Calculated properties

1. aqueous cleavage of the Si-Ge bond of SiH2-Ge on an edge of a ten-atom cage cut from silicon and capped with H, as on a (100) face, with Si elsewhere (a cluster model of SiGe) by HF, associative pathway, 3 additional explicit waters, etchant concentration 1 mol/L: LC-ωPBE-D3(BJ)/SMD//B3LYP-D4 (remark: this method missed its lab check; no saddle was found, so a constrained structure stands in for it) ΔG‡(TS2) with respect to the separated reactants for Si–Ge bond scission at 25 °C 121.9 kJ mol⁻¹
2. the aqueous cleavage of the Si-N bond of SiF2-NH in the ring SiF2NH(SiH2NH) (a cluster model of silicon nitride) by HF, 3 further explicit waters, etchant at 1 mol/L, associative path: ωB97M-V/SMD//B3LYP-D4 (remark: this method missed its lab check; in ωB97M-V/SMD it lies below a neighboring minimum, so is no barrier from that side) Gibbs free energy of TS2 (2 H transfers) relative to the separated reactants at 25 °C 15.7 kJ mol⁻¹, Gibbs energy ΔG of the Si–N bond-breaking transition state TS3 at 25 °C referenced to infinitely separated reactants -75.6 kJ mol⁻¹
3. WO2(OH)-NHWO2OH + HF reaction in water (W–N cleavage, cluster model of an oxidized W nitride surface), explicit solvation by 3 further H2O, 1 mol dm⁻³ etchant, mechanism in which the metal first coordinates the new ligand: r2SCAN-D4/SMD//B3LYP-D4 (remark: this method missed its lab check; in ωB97M-V/SMD it lies below a neighboring minimum, so is no barrier from that side; includes the metal's uptake of water; the metal may hold too few waters; forms with a further bridge, which can be much lower, were left out) relative Gibbs energy of TS2 (W-N cleavage and H transfer, 25 °C, separated reactants = 0) -36.9 kJ mol⁻¹
4. the aqueous oxidation of the Si-C bond of Si(OH)2F-CH3 (a cluster model of a low-k organosilicate) by peracetic acid, 3 further explicit waters, etchant at 1 mol/L, multistep oxidation: ωB97M-V/SMD//B3LYP-D4 (remark: this method missed its lab check; probably too high, as this functional overestimates saddles with a long O-O bond) Gibbs energy of the second transition state relative to the separated reactants (C-O forms, Si-C breaks and O-O breaks, 25 °C) 152.1 kJ/mol
5. Ge–Sn bond oxidation in GeF3-SnH3 (GeSn model cluster) by aqueous HO2⁻, 3 extra explicit H2O, [etchant] = 1 M, multistep oxidation pathway: ωB97M-V/C-PCM//B3LYP-D4 (remark: this method missed its lab check; no saddle was found, so a constrained structure stands in for it) Gibbs free energy of TS2 (Ge–O bond formation) relative to the separated reactants at 25 °C 12.5 kJ mol⁻¹
6. breaking of the silicon-silicon bond in Si(SiH3)3-SiH3 (a molecular model of silicon) by the OH⁻ ion in water, associative pathway, 3 additional explicit waters, etchant concentration 1 mol/L: ωB97M-V/SMD//B3LYP-D4 (remark: this method missed its lab check; no saddle was found, so a constrained structure stands in for it; in ωB97M-V/SMD it lies below a neighboring minimum, so is no barrier from that side) relative Gibbs energy of TS2 (Si-Si cleavage, 25 °C, separated reactants = 0) 40.7 kJ mol⁻¹
7. SiF3-SiH3 silicon model cluster with its Si-Si bond oxidized by H2O2 + F⁻ in aqueous solution, 3 additional explicit water molecules, 1 M preassociated etchant, stepwise oxidation: LC-ωPBE-D3(BJ)/SMD//B3LYP-D4 (remark: this method missed its lab check; in ωB97M-V/SMD it lies below a neighboring minimum, so is no barrier from that side) G(TS2) − G(separated reactants) at 25 °C (TS2: Si–O formation + 2 H transfers) 21.5 kJ mol⁻¹
8. HF attack on a Si(OH)2F-OSi(OH)3 cluster representing SiO2 with Si–O bond rupture in aqueous medium, associative path, 1 extra explicit water, 1 M etchant: DLPNO-CCSD(T)/CBS//B3LYP-D4 plus ωB97M-V/SMD solvation (remark: this method missed its lab check; in ωB97M-V/SMD it lies below a neighboring minimum, so is no barrier from that side) TS2 free energy referenced to the free reactants (H-transfer step, T = 25 °C) 34.6 kJ mol⁻¹